{"formula": "CsK2InBi2", "sg": "Ibam", "xc": "r2SCAN+rVV10", "heat of formation [eV/atom]": -0.48}
{"formula": "monoclinic K2OsBr2Cl4", "sg": "C2/m, No. 12", "xc": "r2SCAN+rVV10", "heat of formation [eV/atom]": -1.33}
{"formula": "orthorhombic La3Ni2Cu2Ge2Si2", "sg": "Immm, No. 71", "xc": "r2SCAN", "heat of formation [eV/atom]": -0.70}
{"formula": "monoclinic NiCO4", "sg": "P2_1, No. 4", "xc": "r2SCAN+U", "heat of formation [eV/atom]": -1.15}
{"formula": "monoclinic Ag3Cl3F2", "sg": "Cm, No. 8", "xc": "r2SCAN", "heat of formation [eV/atom]": -0.82}
{"formula": "monoclinic scandium titanium oxide (ScTi2O5)", "sg": "Cc, No. 9", "xc": "r2SCAN+U", "heat of formation [eV/atom]": -3.45}
{"formula": "orthorhombic intermetallic La3Cu4Ga4", "sg": "Immm, No. 71", "xc": "r2SCAN", "heat of formation [eV/atom]": -0.48}
{"formula": "orthorhombic intermetallic Mg2Pt3Zn", "sg": "Cmmm, No. 65", "xc": "r2SCAN", "heat of formation [eV/atom]": -0.82}
{"formula": "monoclinic Sc6GeAs2S3", "sg": "C2/m, No. 12", "xc": "r2SCAN", "heat of formation [eV/atom]": -1.77}
{"formula": "trigonal intermetallic SrMgRh2Ga2", "sg": "P-3m1, No. 164", "xc": "r2SCAN", "heat of formation [eV/atom]": -0.67}
{"formula": "BaNb(PO4)2", "sg": "C2/m", "xc": "r2SCAN", "heat of formation [eV/atom]": -2.80}
{"formula": "triclinic C17H12BrF5N2", "sg": "P1, No. 1", "xc": "r2SCAN+rVV10", "heat of formation [eV/atom]": -0.29}
{"formula": "monoclinic intermetallic BaMg3In9", "sg": "C2/m, No. 12", "xc": "r2SCAN", "heat of formation [eV/atom]": -0.22}
{"formula": "Sr2ScGaO5", "sg": "Ima2", "xc": "r2SCAN", "heat of formation [eV/atom]": -3.08}
{"formula": "orthorhombic calcium zinc antimonide (Ca2ZnSb2)", "sg": "Cmc2_1, No. 36", "xc": "r2SCAN+rVV10", "heat of formation [eV/atom]": -0.96}
{"formula": "monoclinic yttrium uranium plutonium nitride (YUPu2N4)", "sg": "P2/m, No. 10", "xc": "r2SCAN", "heat of formation [eV/atom]": -1.69}